Simulation summary

Compound & Case & Theory & Remark & Result \\
\hline
TiN(111) + 1 ML O (next-layer N sites) + 1/3 ML H (on O) & reaction O-H* + MoF6 → O-MoF5* + HF, 0.93 nm² periodic slab, gas held at 10 Pa & transition-state theory on optB88-vdW//r²SCAN+rVV10 & r2SCAN+rVV10 missed its lab check on sticking probabilities; includes a rearrangement of the surface & k$_B$ T² d ln k/dT for the reaction from the adsorbed state at 250 °C 1.11 eV; log10 of the rate constant from the adsorbed state in s⁻¹ at 250 °C 0.8 \\
amorphous SiO$_2$ with 4.1 OH/nm² & reaction [C4H7O2]* + Mo(CO)6 → [C4H7O2]Mo(CO)5* + CO at a full inhibitor layer of butanoic acid (bound by nPrCOOH + OH* → C4H7O2* + H2O; 3.4 per nm²), 1.45 nm² periodic slab, gas held at 10 Pa & transition-state theory on ωB97M-V//r²SCAN+rVV10 & not checked against measurements; an unconfirmed saddle; one patch of a glass that a learned potential made; the slab has a lower form; with estimated vibrations & k$_B$ T² d ln k/dT for the reaction from the adsorbed state at 250 °C 0.90 eV; log10 of the rate constant from the adsorbed state in s⁻¹ at 250 °C 4.1; log10 of the reverse rate constant in s⁻¹ at 250 °C 10.6; log10 γ (γ = reaction probability per collision) at 250 °C -7.7 \\
amorphous Al2O3 with 7.2 OH per nm² & reaction O-H* + Mo(NtBu)2(NMe2)2 → O-Mo(NtBu)2(NMe2)* + HNMe2 (Mo(NtBu)2(NMe2)2 = bis(tert-butylimido)bis(dimethylamido)molybdenum) at a full inhibitor layer of (dimethylamino)trimethylsilane (bound by SiMe3(NMe2) + H* → SiC3H9* + C2H7N; 2.7 per nm²), less one molecule per cell,, 1.11 nm² cell, gas at 10 Pa & transition-state theory on ωB97M-V//r²SCAN+rVV10 & not checked against measurements; crowded by its periodic images; from a constrained structure, not a true saddle; one patch of a glass that a learned potential made; the slab has a lower form; the true top may be higher; with estimated vibrations & k$_B$ T² d ln k/dT for the reaction from the adsorbed state at 250 °C 0.70 eV; log10 of the rate constant from the adsorbed state in s⁻¹ at 250 °C 3.4 \\
clean (110) surface of tungsten & reaction Zr(NMe2)4 → C8H23N4Zr* + H* (by C-H scission; Zr(NMe2)4 = tetrakis(dimethylamido)zirconium) at a full inhibitor layer of (dimethylamino)trimethylsilane (bound by SiMe3(NMe2) → SiC5H14N* + ½ H2; 2.0 per nm²), less one molecule per cell,, 1.48 nm² periodic slab, gas held at 10 Pa & transition-state theory on rev-vdW-DF2//r²SCAN+rVV10 & not checked against measurements; other bonds change too; with estimated vibrations & k$_B$ T² d ln k/dT for the reaction from the adsorbed state at 250 °C 0.48 eV; log10 of the rate constant from the adsorbed state in s⁻¹ at 250 °C 8.5; log10 of the reverse rate constant in s⁻¹ at 250 °C 1.6; log10 γ (γ = reaction probability per collision) at 250 °C 0.0 \\
amorphous Si$_3$N$_4$ with 4.3 NH$_2$ and 4.3 NH per 100 Å² of surface & reaction N-H* + HfCl4 → N-HfCl3* + HCl at a full inhibitor layer of hexafluoroacetylacetone (enol) (bound by Hhfac + NH2* → C5HO2F6* + NH3; 1.7 per nm²), less one molecule per cell,, 1.16 nm² periodic slab, gas held at 10 Pa & transition-state theory on ωB97M-V//r²SCAN+rVV10 & not checked against measurements; an unconfirmed saddle; its edge-sharing tetrahedra may be unusually reactive; one patch of a glass that a learned potential made; the slab has a lower form; with estimated vibrations & k$_B$ T² d ln k/dT for the reaction from the adsorbed state at 250 °C 1.34 eV; log10 of the rate constant from the adsorbed state in s⁻¹ at 250 °C 0.2; log10 γ (γ = reaction probability per collision) at 250 °C 0.0 \\
clean (0001) surface of ruthenium & reaction Hf(NMe2)4 → C8H23HfN4* + H* (by C-H scission; Hf(NMe2)4 = tetrakis(dimethylamido)hafnium) at a full inhibitor layer of N,N-dimethylaniline (bound by PhNMe2 → C8H10N* + ½ H2; 1.9 per nm²), less one molecule per cell,, 1.57 nm² periodic slab, gas held at 10 Pa & transition-state theory on r²SCAN+rVV10 & not checked against measurements; with estimated vibrations & k$_B$ T² d ln k/dT for the reaction from the adsorbed state at 250 °C 0.37 eV; log10 of the attempt frequency for reaction from the adsorbed state in s⁻¹ at 250 °C 13.1; log10 of the rate constant from the adsorbed state in s⁻¹ at 250 °C 9.5; log10 of the reverse rate constant in s⁻¹ at 250 °C 6.4; log10 γ (γ = reaction probability per collision) at 250 °C 0.0 \\
amorphous HfO$_2$ with 6.7 OH/nm² & reaction O-H* + Hf(NMe2)4 → O-Hf(NMe2)3* + HNMe2 (Hf(NMe2)4 = tetrakis(dimethylamido)hafnium) at a full inhibitor layer of methanesulfonic acid (bound by MeSO3H + OH* → CH3SO3* + H2O; 4.2 per nm²), 1.19 nm² periodic slab, gas held at 10 Pa & transition-state theory on optB88-vdW//r²SCAN+rVV10 & not checked against measurements; a surface atom is drawn up, over an unknown barrier; from a constrained structure, not a true saddle; one patch of a glass that a learned potential made; the top may be a constrained point on the way into the layer; with estimated vibrations & k$_B$ T² d ln k/dT for the reaction from the adsorbed state at 250 °C 1.26 eV; log10 of the rate constant from the adsorbed state in s⁻¹ at 250 °C 1.0; log10 γ (γ = reaction probability per collision) at 250 °C -15.4 \\